Computed values

gaseous WOCl4(PMe3), name: tetrachlorooxo(trimethylphosphine)tungsten; ωB97X-D3(BJ); smallest Cl-W-O angle: 92 degrees; largest Cl-W-O angle: 166 degrees; smallest Cl-W-P angle: 77 degrees; largest Cl-W-P angle: 167 degrees; O-W-P angle: 89 degrees